Simulation summary

Compound, Symmetry, System, Theory, Remark, Result
ordered Li4Sr0.5Ca0.5Bi2, "P2/m, No. 10", -, HSE06 hybrid DFT, -, onset of the high-absorption region (α ≥ 10/μm) 2.089 eV; reflectance (589 nm) 40.80 %; index of refraction n for 589 nm light 4.479; extinction coefficient at 589 nm 0.493; index of refraction n for 193 nm light 0.850; extinction coefficient at 193 nm 2.023
CsYCdBr6 (11-20) surface, "P312, No. 149", 14.3 Å thin film, SOGGA, -, IP 6.75 eV
Ba2IrZnO6, "Fm-3m, No. 225", "substitutional F on the O site, site fraction 1/18", DFT (PBEsol), not the ground state, substitutional energy -1.55 eV
ordered FeSbSe0.75S0.25, "P1, No. 1", -, MS-PBEl, doubtful: it includes the strain energy of another functional's geometry, formation enthalpy -0.25 eV/atom
Rh2CoAl3 (110) surface, "P4/mmm, No. 123", 8.3 Å thin film, vdW-DF2, -, work function Φ 5.07 eV
CuZn2Al, "I4/mmm, No. 139", -, DFT-LDA, doubtful: it includes the strain energy of another functional's geometry, formation enthalpy -0.03 eV/atom
D022 TaNi3 (100) surface, "I4/mmm, No. 139", 5.4 Å thin film, HSE06 hybrid DFT, -, computed band gap Eg 0.00 eV
Cd2OS (010) surface, "Cm, No. 8", 3.9 Å thin film, r2SCAN+D3(BJ), -, conduction band minimum below the vacuum level 4.06 eV
Zr3MoZn2, "Cmmm, No. 65", -, N12, -, formation enthalpy -0.20 eV/atom
HfTa5N6, P-3m1, "neutral Hf vacancy, 48-atom cell", r2SCAN meta-GGA, -, mean radial shift ⟨Δr⟩ of the defect's first neighbours (negative if inward) 0.016 Å; largest displacement of a host atom 0.202 Å
Ba2AuO2I (11-20) surface, "R-3m, No. 166", 6.5 Å thin film, MACE-MPA-0 (machine-learned potential), -, γ_surf 0.46 J m-2
Ti4CuGaN2, "P-6m2, No. 187", "substitutional Mn on the Cu site, site fraction 1/4", optB86b-vdW, doubtful: it includes the strain energy of another functional's geometry, substitutional energy 0.46 eV